Calculations on Ni3PtAl4 [P4/mmm] (wavelength: 633, thickness: 10) with r²SCAN, from the optical spectrum yield a conduction-electron plasma energy of 6.61 eV.